First-principles data

α-cristobalite SiO2(101) with 4.9 Q³ silanols/nm², surface O atom (bonded to Si, and to Hf of the adsorbate; 0.4 Å below the adsorbate-free surface's top heavy atom) beside the adsorbed product of the step O-H* + Hf(OiPr)4 → O-Hf(OiPr)3* + iPrOH, adsorbed at an areal density of 0.61/nm²; PBEsol ΔSCF on r²SCAN+rVV10 geometries (remark: its lab check passed, but had no case like this; the product may have lower forms); O 1s XPS peak position on a binding-energy scale zeroed at the adsorbate-free surface's vacuum level and calibrated with one measured line: 536.82 eV; O 1s core-level shift with respect to the substrate line: -1.12 eV